Calculated properties

crystal, system, theory, remark, result
near-interface oxygen vacancy in a-HfO2/a-In3GaZn2O8, "mixed Ga/Hf/Zn coordination (1/1/1), 0.5 Å inside a-In3GaZn2O8 from interface 1", HSE06 hybrid DFT, one site in one model; a metastable level; this method missed its lab check, "E − EV of amorphous In3GaZn2O8 for the vertical +1 → 0 transition 2.41 eV; structural relaxation energy after vertical charging, q = +1 to q = 0 1.26 eV; E − EV of amorphous In3GaZn2O8 for the vertical 0 → +1 transition 0.03 eV; structural relaxation energy after vertical charging, q = 0 to q = +1 1.13 eV; total mass-weighted displacement, +1/0 4.5 amu^½ Å"
H interstitial near the amorphous Al2O3/amorphous In3GaZn2O8 interface, "depth of 0.5 Å in amorphous Al2O3 from interface 2, 1 O neighbor(s) in charge state +1, 1 In and 1 Zn neighbor(s) in charge state -1", HSE06 hybrid DFT, one site in one model; a metastable level; this method missed its lab check; includes rebonding, "E − EV of amorphous In3GaZn2O8 for the vertical -1 → 0 transition 0.05 eV; structural relaxation energy after vertical charging, q = -1 to q = 0 1.09 eV; total mass-weighted displacement, 0/-1 14.4 amu^½ Å"